DFT results

We ran DFT-r2SCAN on NiCo₃Si₄ (space group Pm, no. 6) and found that its shear elastic modulus is 120 GPa and its modulus of elasticity is 298 GPa.